crystal, space group, case, theory, cell spin magnetic moment [Bohr magnetons], largest on-site spin moment [Bohr magnetons]
CdZnSn2Sb4, I-4, "Nb substituting for Sn (site 2 of 2), 1 in 8", DFT-PBE, 0.929, 0.621